{"compound": "LuOBr", "space_group": "No. 129", "method": "r2SCAN+rVV10 shifted to the HSE06 gap", "static index of refraction (electronic only)": 2.01, "high-frequency dielectric constant ε_∞": 4.05, "refractive index at 589 nm": 2.05, "long-wavelength birefringence": 0.103, "optical birefringence at 589 nm": 0.111, "ν_d": 39}
{"compound": "cadmium iron chloride CdFeCl14", "space_group": "No. 1", "method": "r2SCAN+rVV10 shifted to the HSE06 gap", "static index of refraction (electronic only)": 2.42, "high-frequency dielectric constant ε_∞": 5.84, "refractive index at 589 nm": 1.81, "long-wavelength birefringence": 0.912, "optical birefringence at 589 nm": 0.991, "photon energy hν at the 1 per micron onset of direct absorption [eV]": 0.75}